Computed values

PW6B95-D3(BJ)//ωB97X-D3(BJ) gives the precursor complex in the gas-phase ligand metathesis of InHF2 with AlH3 giving InH2F and AlH2F (singlet state) (remark: not checked against measurements) an enthalpy at 298 K relative to the separated reactants of -72.3 kJ/mol.